Computed values

Formula, Space group, Case, Method, Result, observed
Hg₃Cd₃S₂Se₄, P3m1, -, DFT (PBEsol), heat of formation -0.38 eV per atom, -
zincite (zinc oxide), -, "(101̄0) surface plane, 5.6 Å film", DFT (PBE), computed minimum direct band gap 1.358 eV, "bulk ZnO (wurtzite, P63mc): band gap 3.2 eV"